Calculated properties

| formula | symmetry | case | method | remark | result | measured |
|---|---|---|---|---|---|---|
| CaGe2O5 | Pbam | Cu substituting for Ge (5-fold site), 1 in 8 | DFT (PBEsol) | - | net spin moment of the cell 1 μB; largest spin moment on one atom 0.353 μB | - |
| BaCdP2O7 (barium cadmium diphosphate) | P-1 | Cs_Ba, site fraction 1/4 | DFT (PBEsol) | - | net spin moment of the cell 1 μB; largest spin moment on one atom 0.139 μB | - |
| Co4Pt5Zn | P4/mmm | (110) slab, 7.6 Å slab | DFT (r2SCAN) | - | net moment 0.99 μB/atom | - |
| MgCe | Pm-3m | - | DFT (PBEsol) | - | lattice constant a 3.770 Å | a = 3.91 Å (CsCl type, 298 K) |
| Ta2Fe3Ga | P63/mmc | - | HSEsol | - | theoretical band gap 0.00 eV | - |
| Pt5Se9Te | P3m1 | neutral Se vacancy (site 2 of 9), 60-atom cell | DFT (r2SCAN) | - | density of states within about 0.4 eV of the Fermi level 0.253 states/eV per atom | - |
| Pt4SSe4Te3 | Pm | - | rVV10 | - | energy of formation -0.34 eV/atom | - |
| Ga5N2P2Sb | Cm | V_Ga^{0} (site 3 of 5), 30-atom cell, chemical potentials of the pure elements | DFT (r2SCAN) | - | defect formation energy 3.11 eV | - |
| SbVO4 | I41/a | - | DFT (PBEsol) | - | hole mass (harmonic mean over directions) 0.856 m_e; highest zone-centre vibration of the computed cell 768.5 cm⁻¹ | - |
| La6AgGa | I4/mmm | (100) slab, 10.6 Å slab | hybrid DFT (HSE06) | - | theoretical band gap 0.00 eV | - |
| zinc-blende beryllium polonide | F-43m | - | DFT (PBEsol) | - | mean electron mass 0.34 m_e | - |
| Ti2IrCo2PtAl2 | P-4m2 | neutral Co-on-Al antisite, 32-atom cell, from the pure elements | MACE-MPA-0 (machine-learned potential) | doubtful: it relaxed to a cell whose proportions differ from the given one's by over 8% | defect formation energy 1.79 eV | - |
| Hf2In4Ga | P4/mbm | (100) slab, 5.0 Å slab | DFT (r2SCAN) | - | mean distance to the nearest neighbour 3.007 Å; distance between the film's outermost nuclei 5.301 Å; shortest distance between two atoms 2.952 Å | - |
| CoNi3Ge2Si2 | Amm2 | Pt substituting for Co, 1 in 4 | DFT (PBEsol) | - | substitution energy -0.10 eV | - |
| CoNiCu2 | P3m1 | V_Ni^{0}, simulation box of 36 atoms | DFT (r2SCAN) | - | density of states within about 0.4 eV of the Fermi level 0.683 states/eV per atom; spin polarisation near the Fermi level -58.40 %; largest spin moment on one atom 2.009 μB | - |
| Ca3Au4Ge2 | C2/m | (001) surface, 15.9 Å film | DFT (r2SCAN) | - | work function 3.65 eV | - |
| BaSrAl4O8 | Imm2 | neutral H interstitial, 28-atom cell | DFT (PBEsol) | - | net spin moment of the cell 0.958 μB; largest spin moment on one atom 0.090 μB | - |
| Ni2Mo3O8 | P63mc | Si substituting for O (next to 2 Mo and 2 Ni), 1 in 16 | r2SCAN-L | doubtful: the moment doesn't fit the electron count, so bands are partly filled on this k-mesh | net spin moment of the cell 7.795 μB; largest spin moment on one atom 1.609 μB | - |
| Ti2TaAg3Al6 | I4mm | Ta_Ag^{0} (next to 6 Ag, 2 Al and 4 Ti), 48-atom cell, chemical potentials of the pure elements | hybrid DFT (HSE06) | doubtful: it includes the strain energy of another functional's geometry | defect formation energy 0.87 eV | - |
| InGa3AsSb3 | Cm | - | DFT (r2SCAN) | - | density of states within about 0.2 eV of the Fermi level 0.375 states/eV per atom | - |
| Zn2Pt3Si | R-3m | - | DFT (PBEsol) | - | volume 15.2 Å³/atom | - |
| Sc3Ir2Zn | P4/mmm | (101) slab, 9.1 Å slab | hybrid DFT (HSE06) | doubtful | density of states within about 0.2 eV of the Fermi level 0.446 states/eV per atom | - |
| TaVSi | Pnma | (001) surface, 3.9 Å film | hybrid DFT (HSE06) | - | density of states within about 0.2 eV of the Fermi level 0.392 states/eV per atom | - |
| YbZn11 | I41/amd | Yb_Zn^{0} (site 2 of 3), simulation box of 24 atoms | DFT (PBEsol) | - | density of states within about 0.4 eV of the Fermi level 1.303 states/eV per atom | - |
| MgV2Ir3 | P4/mmm | - | SevenNet-0 (machine-learned potential) | without LO-TO splitting | top optical phonon 303 cm-1 | - |
| Ti4TaW13 | P3m1 | close dopant pair | CHGNet 0.3.0 (machine-learned potential) | doubtful: the cells may differ in a second way, such as a distortion that only some of them made, so their differences needn't come from the stated change | interaction energy of the pair (negative for attraction) 0.253 eV | - |
| BaAg2SiSTe3 | P1 | O_S, site fraction 1/4 | DFT (PBEsol) | - | substitution energy -1.82 eV | - |
| Ta4Pd | Fmmm | (010) slab, 4.5 Å slab | DFT (r2SCAN) | - | work function 4.54 eV | - |
| CaIn2O4 | Cmcm | F substituting for O (next to 2 Ca and 3 In), 1 in 16 | DFT (r2SCAN) | - | substitution energy 0.15 eV | - |
| AgGa6Sn | P4/mmm | Mg_Ag, site fraction 1/4 | vdW-DF-cx | - | density of states within about 0.4 eV of the Fermi level 0.361 states/eV per atom | - |
| FeCo3Ni | R3m | - | DFT (r2SCAN) | - | density of states within about 0.4 eV of the Fermi level 0.811 states/eV per atom; spin polarisation near the Fermi level -69.22 %; largest spin moment on one atom 2.895 μB | - |
| MgV2Cl6 | C2/m | sheet, 1 layer | HSE06+D3(BJ) | not the ground state | ionization energy 6.43 eV | - |